At the r2SCAN level, an In atom (bonded to 6 O; 2.70 Å from the defect) at interstitial H (charge +1; as a hydroxyl; nearest metals Zn at 2.2 Å, Ga at 2.4 Å, In at 2.7 Å, Ga at 2.8 Å and In at 2.9 Å) in amorphous form of InGaZnO4 (remark: not checked against measurements; a learned potential made the glass; without the cell's charged background, about 0.2 eV higher per unit of positive charge; with the core hole its sign may differ) shows a ΔE_B(In 1s, initial state) with respect to the pristine-film In average of -0.03 eV and an initial-state ΔBE(In 1s) vs. the same atom without the defect of 0.05 eV.